According to DD-r2SCAN, Rh_Ga in IGZO in P2/m, No. 10 (ordered cation arrangement, net magnetization 1 μB (q = +1), 2 μB (q = 0)) (remark: such values missed their lab check) has a vertical emission energy if radiative (electron capture at charge +1) of 0.91 eV, a vertical photoionization energy (electron release from charge 0) of 3.36 eV, a vertical emission energy if radiative (hole capture at charge 0) of 0.72 eV and a vertical photoionization energy (hole release from charge +1) of 3.17 eV.
At the HISS level, Ag on Hf's site in monoclinic HfO2 in P21/c (net spin 0 μB at charge -1 and 1 μB at charge -2) (remark: the host also self-traps holes; such values missed their lab check) shows a vertical emission energy if radiative (hole capture at charge -2) of 1.12 eV and a vertical photoionization energy (hole release from charge -1) of 3.87 eV.
At the r2SCAN level, As_O in beta-gallia in C2/m, No. 12 (4-coordinate O site, mean O–Ga bond length 2.01 Å, spin-only moments 0 μB (charge +3) and 1 μB (charge +2), charge +2 in a higher-lying local minimum) (remark: it has rearranged away from the named sites; one charge is never the lowest (negative U); the host also self-traps holes; such energies were too low in their lab check) shows a vertical emission energy if radiative (hole capture at charge +2) of 0.77 eV.
According to DD-r2SCAN, Rh on Zr's site in monoclinic ZrO2 in P21/c (net spin 2 μB at charge +1 and 1 μB at charge 0) (remark: such values missed their lab check) has a vertical emission energy if radiative (electron capture at charge +1) of 3.75 eV and a vertical photoionization energy (electron release from charge 0) of 5.45 eV.
According to HISS, the V_O–Sn_Si center in quartz (silicon dioxide) in P3221, No. 154 (spin state with total moment 1 μB for defect charge +1 and 0 μB for defect charge 0) (remark: one charge is never the lowest (negative U); such values missed their lab check) has a vertical emission energy if radiative (electron capture at charge +1) of 3.90 eV, a vertical photoionization energy (electron release from charge 0) of 8.85 eV, a vertical emission energy if radiative (hole capture at charge 0) of 0.13 eV and a vertical photoionization energy (hole release from charge +1) of 5.07 eV.
According to r2SCAN, Na_Ga in wurtzite gallium(III) nitride in P63mc, No. 186 (spin state with total moment 3 μB for defect charge +1 and 2 μB for defect charge 0) (remark: the spin is unsure; such energies were too low in their lab check) has a vertical emission energy if radiative (electron capture at charge +1) of 1.99 eV and a vertical photoionization energy (hole release from charge +1) of 0.37 eV.
According to HISS, Os_Si in beta-silicon nitride in P63/m, No. 176 (spin state with total moment 0 μB for defect charge -2 and 1 μB for defect charge -3) (remark: one charge is never the lowest (negative U); the spin is unsure; such values missed their lab check) has a vertical emission energy if radiative (electron capture at charge -2) of 0.98 eV, a vertical photoionization energy (electron release from charge -3) of 3.31 eV, a vertical emission energy if radiative (hole capture at charge -3) of 3.31 eV and a vertical photoionization energy (hole release from charge -2) of 5.64 eV.
According to r2SCAN, H_i in diamond cubic silicon (spin state with total moment 0 μB for defect charge +1 and 1 μB for defect charge 0) (remark: one charge is never the lowest (negative U); such energies were too low in their lab check) has a vertical emission energy if radiative (electron capture at charge +1) of 0.12 eV, a vertical photoionization energy (electron release from charge 0) of 0.19 eV, a vertical emission energy if radiative (hole capture at charge 0) of 0.58 eV and a vertical photoionization energy (hole release from charge +1) of 0.65 eV.